Computed values

| Compound | Space group | Case | Theory | Remark | Result |
|---|---|---|---|---|---|
| Mg7Y3Ru | P63/mmc, No. 194 | nickel replacing ruthenium, substituted fraction x = 1/4 | r2SCAN | - | energy of substitution 0.31 eV |
| Zn4SnGeO8 | C2/m, No. 12 | neutral antisite germanium on the zinc sublattice (4-fold site), pure-element reservoirs, 28-atom supercell | r2SCAN+rVV10 | doubtful: it includes the strain energy of another functional's geometry | energy of formation 2.62 eV |